Computed values

InAl₅As₆ (100) in C2, no. 5, 12.2 Å film / HSEsol / calculated Eg^dir: 1.693 eV
WMo3Se8 in P-6m2, P substituting for Se (site 3 of 4), 12.5% P / MS-B86bl / calculated HOMO-LUMO gap: 0.000 eV
Hf₂TiGa₂ (100) in P4/mbm, no. 127, 6.9 Å film / HSE06 hybrid DFT / calculated bandgap energy: 0.0 eV
NbO-type molybdenum mononitride / HSE06 hybrid DFT / average DOS within approximately ±0.4 eV of the Fermi level: 0.275 states/eV per atom
ScBi₃S₆ (010) in P2₁/m, no. 11, 7.7 Å film / GGA-PBEsol / EA: 4.3 eV
CdHg₃S₂Te₂ in R3m, no. 160 / HSE06 hybrid DFT / calculated HOMO-LUMO gap: 0.000 eV
Cd₂Zn₂S₃Te in Pm, no. 6, Al_Zn defect (next to 3 S and 1 Te), 1 in 8 / r2SCAN meta-GGA / calculated largest energy gap near the Fermi level: 1.130 eV / calculated HOMO-LUMO gap: 0.000 eV
Sc₃PdNi₂ (110) in P4/mmm, no. 123, 8.9 Å film / GGA-PBEsol / WF: 3.6 eV
LaPd4AlIn in I-4m2 / LDA (VWN) (remark: doubtful: it includes the strain energy of another functional's geometry) / formation energy referenced to the I4/mmm phases of LaPd₄In₂ and LaPd₄Al₂: 11.32 meV atom⁻¹
SmTlTe₂ (11-20) in R-3m, no. 166, 4.5 Å film / GGA-PBEsol / γ_surf: 0.4 J m-2
Ga3AlNP3 in Pmm2, Si substituting for Ga (site 3 of 3), 1 in 12 / HSE06 hybrid DFT / calculated largest energy gap near the Fermi level: 1.468 eV / calculated HOMO-LUMO gap: 0.000 eV
WCr4Al in F-43m, Mn substituting for Cr, 1 in 16 / MACE-MPA-0 (machine-learned potential) / substitution energy: 0.0 eV
WC-type NbN in P-6m2, Cd substituting for Nb, 1 in 18 / DFT-LDA (remark: doubtful: it includes the strain energy of another functional's geometry) / substitution energy: 5.2 eV
HfCoPt₂ (100) in I4/mmm, no. 139, 3.9 Å film / GGA-PBEsol / ⟨dNN⟩: 2.561 Å / film thickness t from the outermost nuclear positions: 2.041 Å / minimum interatomic distance: 2.546 Å
lithium fluoride (LiF), V_F× defect, 32-atom cell / PBEsol+D3 / total spin moment ms of the cell: 1 μB / maximum atom-resolved spin moment: 0.136 μB
LiFeSn₂O₆ in R3, no. 146 / GGA-PBEsol / magnetic moment: 0.5 Bohr magnetons per atom
CsK2CdF5 in Immm, (010) surface, 9.6 Å film / HSEsol (remark: doubtful: it includes the strain energy of another functional's geometry) / γ_surf: 0.5 J m-2
imiterite (Ag₂HgS₂) in P2₁/c, no. 14, (010)-oriented surface, 7.9 Å film / HSE12s / calculated bandgap energy: 1.7 eV
LaYRu2Si2 in P4mm / SevenNet-0 (machine-learned potential) / Voigt–Reuss–Hill shear modulus: 27.30 GPa / polycrystalline Young's modulus (Hill): 71.57 GPa / elastic stiffness c11: 138.8 GPa / elastic stiffness c12: 70.03 GPa / elastic stiffness c13: 45.14 GPa / elastic stiffness c33: 55.03 GPa
Ta₂NbC₃ in P-3m1, no. 164, V_Nb× defect, 48-atom cell / optB88-vdW / average DOS within approximately ±0.4 eV of the Fermi level: 0.314 states/eV per atom
Mg8Bi in I4/mmm, (100) surface, 14.6 Å film / HSE06 hybrid DFT / WF: 3.4 eV
VSnO2 in R-3m, (11-20) surface, 9.1 Å film / CHGNet 0.3.0 (machine-learned potential) / γ_surf: 0.6 J m-2
HfZr2B6 in P-31m, neutral B vacancy, 27-atom cell, from the pure elements / r²SCAN+SOC (remark: doubtful: it includes the strain energy of another functional's geometry) / defect formation enthalpy ΔHf: 3.5 eV
Cs₂RbScF₆, thin film exposing the (110) face, about 13 Å thick (on the ordered crystal's own axes), with Br for the outermost F / HSE06 hybrid DFT / EA: 2.3 eV
MgScAlO₄ in Imma, no. 74, Fᵢ× defect, 28-atom cell / TM (remark: doubtful) / calculated largest energy gap near the Fermi level: 1.602 eV
Y4Rh3Au in P4/mmm / r2SCAN meta-GGA / average DOS within approximately ±0.4 eV of the Fermi level: 0.528 states/eV per atom
LaYO₂ in R-3m, no. 166, Sc_Y defect, 1 in 7 / HSE12 / calculated HOMO-LUMO gap: 0.043 eV
Pb₇S₂Se₂Te₃ in P-1, no. 2 / GGA-PBEsol (remark: doubtful: it relaxed to a cell whose proportions differ from the given one's by over 8%) / average volume per atom: 30 Å³ per atom
Co₄NiAl₅ in P4/mmm, no. 123 / r2SCAN meta-GGA / average volume per atom: 11 Å³ per atom
yttrium tantalate (YTaO₄) in Pmn2₁, no. 31, Y_Ta× defect, 24-atom cell, from the pure elements / r²SCAN+D3(BJ)-ATM / defect formation enthalpy ΔHf: 1.8 eV
Cd₂AlBiO₆ in R3, no. 146, In_Cd defect (site 2 of 2), 1 in 8 / vdW-DF3-opt2 / substitution energy: -1.2 eV
HfTaFe₄ in F-43m, no. 216 / PBEsol+DMFT / maximum dynamically screened moment of a d shell in the paramagnetic state: 0.872 μB / largest instantaneous d-shell magnetic moment: 2.003 μB